PBEsol + Landauer transport run on S-doped Σ9 (221)[11̄0] symmetric tilt grain boundary in fcc Cu, substituting for Cu, 5.21 solute atoms per nm² (remark: the same calculation in r2SCAN missed its lab check on pure metals' clean boundaries) finished: specific resistance added to the clean boundary's = 0.467 fΩ m², specific resistance = 0.712 fΩ m², mean electron reflection probability = 44.8 %, Landauer conductance per area = 0.6289 ×10¹⁵ S/m²
LAK + Landauer transport run on Si solute at the bcc Mo Σ13 (431)[1̄11] STGB, substituting for Mo, 0.99 solute atoms per nm² (remark: the same calculation in r2SCAN missed its lab check on pure metals' clean boundaries; may not be converged) finished: specific resistance added to the clean boundary's = 0.081 fΩ m², specific resistance = 0.944 fΩ m², mean electron reflection probability = 51.8 %, Landauer conductance per area = 0.5492 ×10¹⁵ S/m²
PBEsol + Landauer transport run on O-doped asymmetric (10 9̄ 1̄ 7)/(5 1̄1 6 7) grain boundary (22°) in hcp Ru, lowest arrangement found, 3.37 solute atoms per nm² (remark: the same calculation in r2SCAN missed its lab check on pure metals' clean boundaries; a lower structure may exist) finished: specific resistance added to the clean boundary's = 0.128 fΩ m², specific resistance = 0.796 fΩ m², mean electron reflection probability (incident from the (10 -9 -1 7) grain) = 55.2 %, mean electron reflection probability (incident from the (5 -11 6 7) grain) = 56.2 %, Landauer conductance per area = 0.7001 ×10¹⁵ S/m²
LAK + Landauer transport run on interstitial O at the Σ3 (111)[1-10] symmetric tilt grain boundary in CsCl-type NiAl, 3.52 solute atoms per nm² (remark: the same calculation in r2SCAN missed its lab check on pure metals' clean boundaries; may not be converged) finished: specific resistance added to the clean boundary's = 0.229 fΩ m², specific resistance = 0.947 fΩ m², mean electron reflection probability = 50.5 %, Landauer conductance per area = 0.5335 ×10¹⁵ S/m²
LAK + Landauer transport run on Ni-for-Si substitution at the (111) twin boundary of MnP-structure NiSi, 0.88 solute atoms per nm² (remark: the same calculation in r2SCAN missed its lab check on pure metals' clean boundaries; may not be converged) finished: specific resistance added to the clean boundary's = -0.040 fΩ m², specific resistance = 1.58 fΩ m², mean electron reflection probability = 49.0 %, Landauer conductance per area = 0.3097 ×10¹⁵ S/m²
r²SCAN + Landauer transport run on substitutional Cl (on Ti) at the (101) twin interface in Strukturbericht C54 TiSi₂, 2.49 solute atoms per nm², with a the shortest axis and c the longest (remark: this method missed its lab check on pure metals' clean boundaries; may not be converged) finished: specific resistance added to the clean boundary's = 1.18 fΩ m², specific resistance = 2.16 fΩ m², mean electron reflection probability = 58.1 %, Landauer conductance per area = 0.2693 ×10¹⁵ S/m²
PBEsol with spin–orbit coupling + Landauer transport run on sulfur at the symmetric [11̄0] tilt boundary Σ3 (112) of fcc iridium, substituting for Ir, 5.52 solute atoms per nm² (remark: the same calculation in r2SCAN missed its lab check on pure metals' clean boundaries; may not be converged) finished: specific resistance added to the clean boundary's = 0.241 fΩ m², specific resistance = 0.842 fΩ m², mean electron reflection probability = 61.6 %, Landauer conductance per area = 0.7309 ×10¹⁵ S/m²
r²SCAN + Landauer transport run on H at the Σ11 (113) symmetric tilt boundary about [11̄0] in fcc Rh, interstitial, 2.78 solute atoms per nm² (remark: this method missed its lab check on pure metals' clean boundaries) finished: specific resistance added to the clean boundary's = 0.008 fΩ m², specific resistance = 0.203 fΩ m², mean electron reflection probability = 32.4 %, Landauer conductance per area = 1.597 ×10¹⁵ S/m²
r²SCAN + Landauer transport run on Si on the Sc site at the Σ5 (210)[001] symmetric tilt grain boundary of L1_2 Al₃Sc, 0.89 solute atoms per nm² (remark: this method missed its lab check on pure metals' clean boundaries; may not be converged) finished: specific resistance added to the clean boundary's = 0.31 fΩ m², specific resistance = 1.84 fΩ m², mean electron reflection probability = 51.5 %, Landauer conductance per area = 0.2795 ×10¹⁵ S/m²
PBEsol + Landauer transport run on zinc on the Al sublattice at the Σ3 (112)[11̄0] symmetric tilt grain boundary in RuAl with the CsCl structure, 4.59 solute atoms per nm² (remark: the same calculation in r2SCAN missed its lab check on pure metals' clean boundaries; may not be converged) finished: specific resistance added to the clean boundary's = 0.090 fΩ m², specific resistance = 0.712 fΩ m², mean electron reflection probability = 49.4 %, Landauer conductance per area = 0.6931 ×10¹⁵ S/m²
LAK + Landauer transport run on interstitially B-doped (101)[010] STGB in theta-phase CuAl₂, 4.34 solute atoms per nm² (remark: the same calculation in r2SCAN missed its lab check on pure metals' clean boundaries; a lower structure of the clean boundary exists; the solute changed the boundary's structure; may not be converged) finished: specific resistance added to the clean boundary's = 0.281 fΩ m², specific resistance = 0.957 fΩ m², mean electron reflection probability = 47.8 %, Landauer conductance per area = 0.4993 ×10¹⁵ S/m²
LAK + Landauer transport run on Ru substituting for Si at the Σ11 (113)[1-10] symmetric tilt grain boundary in fluorite CoSi2, 1.07 solute atoms per nm² (remark: the same calculation in r2SCAN missed its lab check on pure metals' clean boundaries; may not be converged) finished: specific resistance added to the clean boundary's = -0.010 fΩ m², specific resistance = 2.05 fΩ m², mean electron reflection probability = 61.9 %, Landauer conductance per area = 0.3022 ×10¹⁵ S/m²